First-principles data

Q: What does RPBE-D3//r2SCAN+rVV10 give for CO adsorbed on the α-cristobalite SiO$_{2}$ (101) surface with 2.4 OSiMe3 nm⁻² and 2.4 OH nm⁻² (coverage 0.61 per nm², intact) (remark: not checked against measurements; one of several forms of this termination)?
A: The binding energy to the surface (negative if bound) is -0.23 eV.

Q: What does rev-vdW-DF2//r2SCAN+rVV10 give for ClF-adsorbed hydroxylated α-Al$_{2}$O$_{3}$ (0001) surface, 15.3 bridging OH groups/nm² (coverage 0.73 per nm², intact) (remark: not checked against measurements)?
A: The binding energy to the surface (negative if bound) is -0.98 eV.

Q: What does rev-vdW-DF2//r2SCAN+rVV10 give for HF adsorbed on Si(111), with one CH3 on each top Si atom (coverage 0.87 per nm², intact) (remark: not checked against measurements)?
A: The binding energy to the surface (negative if bound) is -0.12 eV.

Q: What does rev-vdW-DF2//r2SCAN+rVV10 give for trimethyl(pyrrolidino)silane adsorbed on hydroxylated monoclinic HfO2(-111), with 2.3 terminal OH and 2.3 bridging OH per nm² (coverage 0.76 per nm², intact) (remark: not checked against measurements)?
A: The binding energy to the surface (negative if bound) is -1.07 eV.

Q: What does RPBE//rev-vdW-DF2 give for Mo((CH3)3CN)2(N(CH3)2)2 adsorbed on Mo(110) precovered with 14.3 Zn per nm² (1.75 nm² cell) (remark: the same calculation in rev-vdW-DF2 missed its lab check on clean surfaces)?
A: The ΔE$_{ads}$ (negative for stable adsorption) is 1.54 eV.

Task: estimate the RPA@PBEsol//r2SCAN+rVV10 result for Mo(CO)6 adsorbed on amorphous Si3N4 with 4.3 NH2 and 4.3 NH per nm² (coverage 0.86 per nm², intact) (remark: not checked against measurements; one small patch, and a learned potential made the glass; the surface is metastable, as it has a lower form; at best metastable, as a reacted form is lower in r2SCAN+rVV10).
Answer: binding energy to the surface (negative if bound) -0.41 eV

Task: estimate the r2SCAN+rVV10 result for MeSO3H adsorbed on Ru(0001), with a quarter layer of O in hcp hollows (2×2) (coverage 0.99 per nm², intact) (remark: not checked against measurements; at best metastable, as a reacted form is lower in r2SCAN+rVV10).
Answer: binding energy to the surface (negative if bound) -1.41 eV

Q: What does optB88-vdW//rev-vdW-DF2 give for the HCHO/Cu(111) adsorption system (remark: the same calculation in rev-vdW-DF2 missed its lab check)?
A: The ΔE$_{ads}$ (negative for stable adsorption) is -0.30 eV and the E$_{f}$ [CH$_{4}$(g)/H$_{2}$O(g)/H$_{2}$(g) reference] is 1.97 eV.